DFT results

According to r²SCAN, a near-interface V_O–Cl defect in the o-Hf$_{0.5}$Zr$_{0.5}$O$_2$(100)/a-Al$_2$O$_3$ stack (0.0 Å into the amorphous Al2O3 from interface 1) (remark: one site in one model; one charge is only metastable; the same calculation in HSE06 missed its lab check) has a (-1/-2) charge transition level above the VBM of orthorhombic Hf$_{0.5}$Zr$_{0.5}$O$_2$ of 4.72 eV.